DFT results

compound & symmetry & system & functional & work function [eV] \\
\hline
(3$\bar{2}$$\bar{1}$2) CoAlSi$_6$ surface & R$\bar{3}$ & spin polarisation off & r2SCAN & 4.55 \\
(001) B27 hafnium monoboride surface & - & - & r2SCAN & 3.37 \\
W3SiC & Cmcm & (130) surface & r2SCAN & 4.47 \\
(10$\bar{1}$0) 4H-barium ruthenium trioxide surface & - & - & r2SCAN & 2.71 \\
(111) L12 LuGa$_3$ surface & - & - & PBEsol & 4.17 \\
(221) L12 Ni$_3$Cu surface & - & - & r2SCAN & 4.66 \\
BaAg4Al4 & I422 & (112) surface & r2SCAN & 3.63 \\
NbCuSi & Pnma & (101) surface & r2SCAN & 4.81 \\